First-principles data

Ni5SnSe2 (#139), freestanding sheet, 1-layer slab by hybrid DFT (HSE06) -> calculated band gap 0.00 eV
Pa3As4 (I-43d), Sb substituting for As, 1 in 16 by HISS -> electronic density of states near the Fermi level (within about 0.4 eV) 0.841 states/eV per atom
Sr3YZn4 (#123), V_Zn⁰ defect (5-fold site), 32-site supercell, all Δμ = 0 relative to the elemental phases by PET-OMat-S (machine-learned potential) -> formation energy 1.10 eV
Zr5TiZn6 (#65), (010) slab, 20.7 Å thick by HSE12 -> E_vac − EF 3.99 eV